DFT results

Crystal & Space group & Theory & Heat of formation [eV/atom] \\
\hline
cubic Zr-Rh-Co compound ZrRhCo$_{4}$ & F-43m & r2SCAN+rVV10 & -0.27 \\